1. α-quartz silica, Sn dopant on a Si site neighboring a missing Si atom, spin-polarized, total moment 0 μB at charge state 0 and 1 μB at charge state -1: HISS (remark: a lower electronic state was found; the same atoms are lower as another defect; one vibration describes it poorly; such values missed their lab check) dimensionless Huang–Rhys coupling constant S for the defect relaxing in charge state 0 from its charge -1 geometry 46, effective phonon energy at charge 0, 0/-1 configuration coordinate 90 meV, dimensionless Huang–Rhys coupling constant S for the defect relaxing in charge state -1 from its charge 0 geometry 110, effective phonon energy at charge -1, 0/-1 configuration coordinate 30 meV
2. α-Al2O3 [R-3c], interstitial Fe, net spin 1 μB at charge -1 and 2 μB at charge -2: DFT-r2SCAN (remark: one charge is never the lowest (negative U); the spin is unsure; a lower electronic state was found; one vibration describes it poorly; from an extrapolated curve; such values missed their lab check) dimensionless Huang–Rhys coupling constant S for the defect relaxing in charge state -2 from its charge -1 geometry 48
3. wurtzite zinc oxide [P63mc], P dopant on an O site, μ_tot(q = +3) = 0 μB, μ_tot(q = +2) = 1 μB, q = +3 in a metastable atomic configuration: HISS (remark: the same atoms are lower as another defect; a lower electronic state was found; it has rearranged away from the named sites; one charge is never the lowest (negative U); one vibration describes it poorly; such values missed their lab check) dimensionless Huang–Rhys coupling constant S for the defect relaxing in charge state +3 from its charge +2 geometry 60, effective phonon energy at charge +3, +3/+2 configuration coordinate 45 meV, effective phonon energy at charge +2, +3/+2 configuration coordinate 28 meV